| compound | case | functional | remark | Q_Bader of C (ground state) [e] | q_Bader(C) with the core hole (hole charge included) [e] | screening electrons gained by the adsorbate with the core hole (Bader count, which overstates charge transfer) |
|---|---|---|---|---|---|---|
| α-cristobalite SiO₂(101) slab with single (Q3) silanols at a coverage of 4.9 nm⁻² | C atom (in C12H14O3Y; bonded to H, O, 2 C and Y) of the adsorbed product of the step O-Y(MeCp)2* + O3 → O-Y(MeCp)(MeCpO3)* (earlier: Y(MeCp)3 binds at O-H and loses MeCp as MeCpH), adsorbed at an areal density of 0.61/nm² | r2SCAN on r2SCAN+rVV10 geometries | the product may have lower forms | 0.39 | -0.60 | 0.07 |